Simulation summary

With r2SCAN+rVV10, we obtain for tetragonal In1 S1 [I4/mmm, No. 139] a magnetization M of 0.0 μB per atom.

Calculations on hexagonal ordered CaSe0.5S0.5 [P63/mmc, No. 194] with DFT-r2SCAN yield a magnetization M of 0.0 μB per atom.

With DFT-r2SCAN, we obtain for orthorhombic Ag1 Fe1 Se2 [Pna21, No. 33] a magnetization M of 0.0 μB per atom.

Calculations on monoclinic ordered Sc0.125Al0.875N [Cm, No. 8] with DFT-r2SCAN yield a magnetization M of 0.0 μB per atom.

With DFT-r2SCAN, we obtain for triclinic S24 Sc23 Se24 Sn1 [P1, No. 1] a magnetization M of 0.0 μB per atom.

Calculations on monoclinic Ga1 La2 N2 [P21/m, No. 11] with DFT-r2SCAN yield a magnetization M of 0.0 μB per atom.

Calculations on triclinic Al9 Cu3 Ga2 O18 [P-1, No. 2] with DFT-r2SCAN yield a magnetization M of 0.0 μB per atom.

Calculations on orthorhombic Ge2 H2 Si5 [Aem2, No. 39] with r2SCAN+D4 yield a magnetization M of 0.0 μB per atom.

Calculations on orthorhombic Mg1 O4 Ta2 [Pnnm, No. 58] with DFT-r2SCAN yield a magnetization M of 0.0 μB per atom.

Calculations on monoclinic Cs1 Ge2 P3 Si1 [C2/m, No. 12] with r2SCAN+rVV10 yield a magnetization M of 0.0 μB per atom.

Calculations on K4NaIn2SbTe4S4 [P-42m] with r2SCAN+rVV10 yield a magnetization M of 0.0 μB per atom.

Calculations on cubic Ge53 Hf1 [F-43m, No. 216] with r2SCANh yield a magnetization M of 0.0 μB per atom.